First-principles data

[r2SCAN] Y3IrIn5 in P-62m: bulk elastic modulus = 78 GPa
[r2SCAN] Ti2Ni2Au in P4/mbm: bulk elastic modulus = 179 GPa
[r²SCAN+rVV10] C22H18Ag4N4O8 in P-1: bulk elastic modulus = 36 GPa
[r²SCAN+rVV10] platinum disulfide in R-3m: bulk elastic modulus = 49 GPa
[r2SCAN] ZrPt2Cu2 in C2/m: bulk elastic modulus = 190 GPa
[r2SCAN] LaPd2SbP in P4/nmm: bulk elastic modulus = 113 GPa
[r2SCAN] TbPdSn in Pnma: bulk elastic modulus = 101 GPa
[r2SCAN] LaCoNiAs2 in P4/nmm: bulk elastic modulus = 130 GPa
[r2SCAN] Mg2Ag3Zn2 in C2/m: bulk elastic modulus = 80 GPa
[r2SCAN] SrAg4Al4 in I4/m: bulk elastic modulus = 72 GPa
[r2SCAN] Na3Y(CO3)3 in Ama2: bulk elastic modulus = 71 GPa
[r2SCAN] V3Cr2Ga in P4/mmm: bulk elastic modulus = 123 GPa
[r²SCAN+rVV10] Bi4MnSe7 in C2/m: bulk elastic modulus = 40 GPa
[r2SCAN] Ag2MgGeS4 in I-4: bulk elastic modulus = 60 GPa
[r2SCAN] soddyite (U2SiO8·2H2O): bulk elastic modulus = 61 GPa
[r2SCAN] Cu3NbTeSe3 in R3m: bulk elastic modulus = 38 GPa
[r2SCAN] SrCd in Pm-3m: bulk elastic modulus = 27 GPa
[r2SCAN] ZrBe5 in P6/mmm: bulk elastic modulus = 129 GPa
[r²SCAN+rVV10] SrAuAs in P-6m2: bulk elastic modulus = 66 GPa
[r2SCAN] Ba2Sr2Ca3 in P-1: bulk elastic modulus = 12 GPa
[r2SCAN] SrYNi2P2 in P63/mmc: bulk elastic modulus = 104 GPa
[r2SCAN] LaCu5Al7 in Imm2: bulk elastic modulus = 112 GPa
[r2SCAN] HfNi3 in R-3m: bulk elastic modulus = 201 GPa
[r2SCAN] AgPF6 in R-3: bulk elastic modulus = 20 GPa